DFT results

compound, theory, "shortest interfacial Zr–Al bond, adsorbate Zr to surface Al [Å]", nearest-neighbour distance from adsorbate Zr to surface Zr [Å], "shortest interfacial C–Al bond, adsorbate C to surface Al [Å]", "shortest interfacial F–Al bond, adsorbate F to surface Al [Å]", max. Zr-C bond length (adsorbate) [Å], "r_max(C–C), adsorbate-internal bonds [Å]"
Zr(CH3C(CH2)CH3)F3 adsorbed on Al-terminated D023-ZrAl3(110), rev-vdW-DF2, 2.87, 3.11, 2.17, 1.86, 2.51, 1.52